NiPd6Ta2 (space group P42/mnm) by DFT (r2SCAN) => imaginary part of the interband dielectric function at 0.5 eV 63, imaginary part of the interband dielectric function at 0.75 eV 45, imaginary part of the interband dielectric function at 1 eV 41, imaginary part of the interband dielectric function at 1.25 eV 29, imaginary part of the interband dielectric function at 1.5 eV 31, imaginary part of the interband dielectric function at 2 eV 27
GaIn2Ni2 (space group Immm) by DFT (r2SCAN) => electric field gradient (EFG) Vzz at nickel nuclei -3.10 ×10²¹ V/m², Ni quadrupolar asymmetry parameter ηQ 0.76, magnitude of the Ni quadrupole coupling constant 12.2 MHz, highest ν_NQR(Ni) 6.64 MHz, electric field gradient (EFG) Vzz at indium nuclei 4.68 ×10²¹ V/m², In quadrupolar asymmetry parameter ηQ 0.98